First-principles data

## Ru2NiPt8Au (Pmm2), 1 + 1 superlattice
HISS results
DOS near EF (about ±0.4 eV): 0.428 states/eV per atom
degree of spin polarisation around EF: -36.48 %
maximum local spin moment: 2.622 Bohr magnetons

## cubic MgZrCo₄ (F-43m)
DFT-PBEsol results
calculated energy band gap: 0.00 eV

## monoclinic NaAgCd₂In₂S₆ (Pc), 2 + 2 superlattice
DFT-PBEsol results
atomic volume: 25.0 Å³/atom

## FeCo2Pt2Pd3 (I4mm), 1 + 1 superlattice
SOGGA results
atomic volume: 13.2 Å³/atom

## orthorhombic WRh (Pmma)
DFT-PBEsol results
atomic volume: 14.4 Å³/atom

## rhombohedral ordered Mo₁.₅W₁.₅Ge (R32), 1 + 1 superlattice
PBEsol+DMFT results
largest paramagnetic-state d-shell local moment at long times: 0.000 Bohr magnetons
largest instantaneous d-shell magnetic moment: 1.728 Bohr magnetons
mass enhancement m*/m: 1.051

## tetragonal NiPtAuZn (P4/mmm), 2 + 2 superlattice
AM05 results
remark: doubtful: it includes the strain energy of another functional's geometry
enthalpy of formation: -0.20 eV atom⁻¹

## tetragonal SrMgPF (P4/nmm)
WC results
absorption edge at α = 10 μm⁻¹: 3.008 eV
reflectivity at 589 nm: 24.00 %
RI at 589 nm: 2.921
extinction coefficient at 589 nm: 0.012
RI at 193 nm: 0.753
extinction coefficient at 193 nm: 1.817